{"compound": "Ta2Si", "space_group": "I4/mcm", "method": "phonons alone in r2SCAN, at 300 K", "mean free path of electrons at 300 K in r2SCAN [nm]": 5.0}
{"compound": "ScGe (scandium monogermanide)", "space_group": "Cmcm, #63", "method": "phonons alone in r2SCAN, at 300 K", "mean free path of electrons at 300 K in r2SCAN [nm]": 8.3}
{"compound": "Al2Cu3La", "space_group": "Cmmm, #65", "method": "phonons alone in r2SCAN, at 300 K", "mean free path of electrons at 300 K in r2SCAN [nm]": 9.0}